DFT results

Within r2SCAN+rVV10, the reaction C9H13O3Si* + H2O → SiPh(OMe)3 + OH* at a full inhibitor layer of trimethoxy(phenyl)silane (bound by SiPh(OMe)3 → SiC9H13O3* + ½ H2; 1.3 per nm²) on clean (110) surface of tungsten (1.48 nm² cell) (remark: this method missed its lab check on layers' densities and losses; some of the layer's molecules broke further as it was packed) is found to have a reaction energy (from the separated reactants to the adsorbed products) of -1.57 eV, a reaction energy (from the separated reactants to the separated products) of 2.13 eV and a desorption energy of the gaseous product of 3.71 eV. Mo(CO)6 adsorbed on hydroxylated h-La2O3(0001) with 10.0 OH nm⁻² (1.20 nm² cell) was studied in optB88-vdW//r2SCAN+rVV10 (remark: not checked against measurements; a lower, reacted state exists; the slab has a lower form; the surface has many forms, and lower ones may exist), where its molecular adsorption energy (negative if bound) equals -0.57 eV. The reaction C4H11O3Si* + H* → Si(nBu)(OH)3 at a full inhibitor layer of butyltrihydroxysilane (bound by Si(nBu)(OH)3 + OH* → SiC4H11O3* + H2O; 4.2 per nm²) on amorphous HfO2 with 6.7 OH/nm² (1.19 nm² cell) was studied in r2SCAN+rVV10 (remark: this method missed its lab check on layers' densities and losses; one patch of a glass that a learned potential made; the reference surface relaxed to a lower form), where its activation barrier equals 0.84 eV, its reaction energy (to the adsorbed products) equals 0.27 eV, its reaction energy (to the separated products) equals 2.53 eV and its desorption energy of the gaseous product equals 2.26 eV. The reaction C4H9S* + H2 → BuSH + H* at a full inhibitor layer of butanethiol (bound by BuSH → C4H9S* + H*; 5.1 per nm²) on clean C54-TiSi2(001) (1.57 nm² cell) was studied in optB88-vdW//r2SCAN+rVV10 (remark: r2SCAN+rVV10 missed its lab check on layers' densities and losses; a higher saddle may lie on the way; the slab has a lower form), where its activation barrier (from the adsorbed state) equals 0.84 eV and its transition-state energy (relative to the separated reactants) equals 0.78 eV. The reaction [C5H9O2]* + Mo(CO)6 → [C5H9O2]Mo(CO)5* + CO at a full inhibitor layer of pivalic acid (bound by tBuCOOH → C5H9O2* + ½ H2; 3.9 per nm²), less one molecule per cell, on clean TiN(100) (1.78 nm² cell) was studied in rev-vdW-DF2//r2SCAN+rVV10 (remark: not checked against measurements; from a constrained structure, not a true saddle), where its transition-state energy (relative to the separated reactants) equals 4.59 eV. The reaction O-H* + MoO2Cl2 → O-MoO2Cl* + HCl at a full inhibitor layer of pinacolborane (bound by HBpin + H* → BC6H12O2* + H2; 2.7 per nm²) on amorphous Al2O3 with 7.2 OH/nm² (1.11 nm² cell, gas at 10 Pa) was studied in transition-state theory on ωB97M-V//r2SCAN+rVV10 (remark: not checked against measurements; from a constrained structure, not a true saddle; one patch of a glass that a learned potential made; the slab has a lower form; with estimated vibrations), where its log10 of the net rate per site in s⁻¹, ignoring competing reactions (250 °C) equals -5.1, its log10 of the net rate per site in s⁻¹, ignoring competing reactions (400 °C) equals -4.2 and its log10 of the net rate per site in s⁻¹, ignoring competing reactions (550 °C) equals -3.6. The reaction WCl4* + H2 → WHCl3* + HCl on amorphous SiO2 with 4.1 OH per nm², carrying the product of O-H* + WCl5 → O-WCl4* + HCl (1.45 nm² cell) was studied in rev-vdW-DF2//r2SCAN+rVV10 (remark: not checked against measurements; one patch of a glass that a learned potential made; the precursor's own reaction is doubtful; the saddle may be that of another motion; the slab has a lower form), where its activation barrier (from the adsorbed state) equals 0.97 eV and its transition-state energy (relative to the separated reactants) equals 0.91 eV. The reaction O-H* + Ru(PhEt)(Et-chd) → O-Ru(PhEt)(Et-chd·H)* (Ru(PhEt)(Et-chd) = (1-ethyl-1,4-cyclohexadiene)(ethylbenzene)ruthenium) on wurtzite CoO(0001) with 5.7 bridging OH per nm² (a model of cobalt's native oxide) (1.40 nm² cell, gas at 10 Pa) was studied in transition-state theory on HSE06-D3(BJ)//r2SCAN+rVV10 (remark: r2SCAN+rVV10 missed its lab check on sticking probabilities; a lower path may exist; crowded by its periodic images; with estimated vibrations), where its log10 of the rate constant of the reaction from the adsorbed state in s⁻¹ (250 °C) equals -4.4. The reaction [C2H5O]* + MoCl5 → Cl* + [C2H5O]MoCl4 at a full inhibitor layer of ethanol (bound by EtOH + OH* → C2H5O* + H2O; 4.5 per nm²), less one molecule per cell, on hydroxylated monoclinic ZrO2(-111), with 4.5 bridging OH per nm² (1.33 nm² cell, gas at 10 Pa) was studied in transition-state theory on rev-vdW-DF2//r2SCAN+rVV10 (remark: not checked against measurements; no saddle was found; the products lie above the transition state; with estimated vibrations), where its log10 of the reaction probability per collision (400 °C) equals 0.0. The reaction Ru(cymene)(chd) → Ru(cymene)* + chd (Ru(cymene)(chd) = (1,3-cyclohexadiene)(p-cymene)ruthenium) on amorphous Si3N4 with 4.3×10¹⁴ cm⁻² NH2 and 4.3×10¹⁴ cm⁻² NH (1.16 nm² cell, gas at 10 Pa) was studied in transition-state theory on optB88-vdW//r2SCAN+rVV10 (remark: r2SCAN+rVV10 missed its lab check on sticking probabilities; a lower path may exist; its edge-sharing tetrahedra may be unusually reactive; one patch of a glass that a learned potential made; the slab has a lower form), where its log10 of the rate constant of the reaction from the adsorbed state in s⁻¹ (250 °C) equals -14.0. Within transition-state theory on optB88-vdW//r2SCAN+rVV10, the reaction Ru(chd)(cymene·H)* + H2 → Ru(cymene·H)(H2)* + chd on amorphous WO3 with 4.1 OH per nm² (a model of tungsten's native oxide), carrying the product of O-H* + Ru(cymene)(chd) → O-Ru(chd)(cymene·H)* (1.46 nm² cell, gas at 10 Pa) (remark: not checked against measurements; a higher saddle may lie on the way; a lower path may exist; an unconfirmed saddle; from a constrained structure, not a true saddle; one patch of a glass that a learned potential made; with estimated vibrations) is found to have a log10 of the rate constant of the reaction from the adsorbed state in s⁻¹ (250 °C) of 0.3. Within transition-state theory on optB88-vdW//r2SCAN+rVV10, the reaction C4H12NOSi* + H2 → C4H13NOSi + H* at a full inhibitor layer of bis(dimethylamino)dimethylsilane (bound by SiMe2(NMe2)2 + H* → SiC4H12N* + C2H7N; 1.9 per nm²) on disordered RuO2 layer on Ru(0001), with 3.8 OH per nm² (a model of ruthenium's native oxide) (1.57 nm² cell, gas at 10 Pa) (remark: r2SCAN+rVV10 missed its lab check on layers' densities and losses; its electronic state is in doubt; one patch of a glass that a learned potential made; the reference surface relaxed to a lower form; the surface rearranged as it relaxed) is found to have a Arrhenius activation energy of the reaction from the adsorbed state (250 °C) of 0.30 eV, a log10 of the rate constant of the reaction from the adsorbed state in s⁻¹ (250 °C) of 8.8, a log10 of the reverse rate constant in s⁻¹ (250 °C) of 7.5, a Arrhenius activation energy of desorption of the gaseous product (250 °C) of 1.52 eV, a log10 of the rate constant of desorption of the gaseous product in s⁻¹ (250 °C) of 4.6 and a log10 of the reaction probability per collision (250 °C) of -7.2. The reaction [C8H17S]* + HfCl4 → Cl* + [C8H17S]HfCl3 at a full inhibitor layer of 1-octanethiol (bound by OctSH → C8H17S* + ½ H2; 5.7 per nm²), less one molecule per cell, on clean (0001) surface of ruthenium (1.57 nm² cell) was studied in r2SCAN+rVV10 (remark: not checked against measurements; the reference layer relaxed to a lower form), where its reaction energy (from the separated reactants to the separated products) equals 2.29 eV. Within optB88-vdW//r2SCAN+rVV10, the reaction Mo(PhEt)2 → C16H19Mo* + H* (by C-H scission; Mo(PhEt)2 = bis(ethylbenzene)molybdenum) on clean (111) surface of copper (1.48 nm² cell) (remark: r2SCAN+rVV10 missed its lab check on barriers; crowded by its periodic images; the adsorbed molecule is an ion; the path was followed in a higher electronic state; the saddle may be that of another motion) is found to have an activation barrier (from the adsorbed state) of 1.59 eV. Within optB88-vdW//r2SCAN+rVV10, the reaction Si2H6 → SiH2(SiH3)* + H* on bare Ge(100) slab with buckled Ge–Ge dimers in p(2×2) periodicity (1.28 nm² cell) (remark: not checked against measurements) is found to have a reaction energy (from the separated reactants to the adsorbed products) of -1.16 eV. The reaction Ru(C6H6)(chd·H)* + H2 → RuH(C6H6)* + chd·H2 on amorphous MoO3 with 4.1 OH per nm² (a model of molybdenum's native oxide), carrying the product of O-H* + Ru(C6H6)(chd) → O-Ru(C6H6)(chd·H)* (1.46 nm² cell) was studied in r2SCAN+rVV10 (remark: not checked against measurements; one patch of a glass that a learned potential made; the precursor's own reaction is doubtful), where its reaction energy (from the separated reactants to the adsorbed products) equals 1.15 eV, its reaction energy (from the separated reactants to the separated products) equals 1.98 eV, its reaction energy (from the separated reactants to the separated products, with the surface annealed) equals 1.51 eV and its desorption energy of the gaseous product equals 0.83 eV. Within RPBE//r2SCAN+rVV10, bis(cyclopentadienyl)dimethylhafnium adsorbed on clean (110) surface of molybdenum (1.12 nm² cell) (remark: not checked against measurements; the adsorbed molecule has a nearly broken bond) is found to have a molecular adsorption energy (negative if bound) of 0.73 eV. Within transition-state theory on r2SCAN+rVV10, the reaction Si-H* + MoCl5 → Si-Cl* + MoHCl4 at a full inhibitor layer of (dimethylamino)trimethylsilane (bound by SiMe3(NMe2) + H* → SiC3H9* + C2H7N; 3.4 per nm²), less one molecule per cell, on Si(100)-2×1 fully covered by H–Si–Si–OH dimers with the same orientation along the row (1.18 nm² cell, gas at 10 Pa) (remark: not checked against measurements; an unconfirmed saddle; with estimated vibrations) is found to have a log10 of the reverse rate constant in s⁻¹ (400 °C) of 4.3 and a log10 of the reaction probability per collision (400 °C) of -7.3. Within RPBE//r2SCAN+rVV10, the reaction C4H10O3P* + H2O → BuPO3H2 + OH* at a full inhibitor layer of butylphosphonic acid (bound by BuPO3H2 → PC4H10O3* + ½ H2; 5.4 per nm²) on clean (0001) surface of cobalt (1.47 nm² cell) (remark: r2SCAN+rVV10 missed its lab check on layers' densities and losses; a structure isn't fully relaxed) is found to have a reaction energy (from the separated reactants to the adsorbed products) of 1.32 eV, a reaction energy (from the separated reactants to the separated products) of -1.31 eV and a desorption energy of the gaseous product of -2.63 eV. Within rev-vdW-DF2//r2SCAN+rVV10, the reaction Hf(NMe2)4 → C8H23HfN4* + H* (by C-H scission; Hf(NMe2)4 = tetrakis(dimethylamido)hafnium) at a full inhibitor layer of butanethiol (bound by BuSH → C4H9S* + H*; 4.4 per nm²) on bare Pnma-NiSi(010) (b < a, c) (1.13 nm² cell) (remark: not checked against measurements; the slab has a lower form) is found to have a transition-state energy (relative to the separated reactants) of 2.04 eV and a shift of the transition-state energy by the inhibitor (inhibited less uninhibited surface, each at its best site) of 3.77 eV. The reaction O-H* + Ru(PhEt)(Et-chd) → O-Ru(PhEt)(Et-chd·H)* (Ru(PhEt)(Et-chd) = (1-ethyl-1,4-cyclohexadiene)(ethylbenzene)ruthenium) on amorphous Si2N2O (1.7 NH2/nm², 3.4 OH/nm², 3.4 NH/nm²) (1.18 nm² cell) was studied in HSE06-D3(BJ)//r2SCAN+rVV10 (remark: not checked against measurements; its edge-sharing tetrahedra may be unusually reactive; one patch of a glass that a learned potential made; the slab has a lower form), where its reaction energy (from the separated reactants to the adsorbed products) equals -0.38 eV. The reaction Ru(EtCp)(dmpd) → C14H19Ru* + H* (by C-H scission, on the surface's metal atoms; Ru(EtCp)(dmpd) = (2,4-dimethylpentadienyl)(ethylcyclopentadienyl)ruthenium) on bare cubic TaN(100), distorted (1.54 nm² cell, gas at 10 Pa) was studied in transition-state theory on optB88-vdW//r2SCAN+rVV10 (remark: r2SCAN+rVV10 missed its lab check on sticking probabilities; a higher saddle may lie on the way; a structure isn't fully relaxed; its electronic state is in doubt; other bonds change too; the ideal slab's distortion is peculiar to this cell), where its log10 of the reverse rate constant in s⁻¹ (250 °C) equals 4.2 and its log10 of the reaction probability per collision (250 °C) equals 0.0. Within transition-state theory on HSE06-D3(BJ)//r2SCAN+rVV10 (no better than guessing on published processes), the initial uptake of tricarbonyl(2,3-dimethylbutadiene)ruthenium with no inhibitor on Si(100)-(2×1), with one NH2 and one H on each dimer, and every NH2 on the same side of the row versus methylated amorphous SiO2 (a model of SiOCH), with 2.8 Si-CH3 and 1.4 OH per nm² (precursor at 10 Pa) (remark: r2SCAN+rVV10 missed its lab check on sticking probabilities; first steps on ideal surfaces, not a film's selectivity; one patch of a glass that a learned potential made; the slab may have a lower form; this approach missed its lab check on selectivity; uptake on SiOCH may be too low) is found to have a log10 of the uptake rate on nitrided Si over that on SiOCH (150 °C) of -3.1.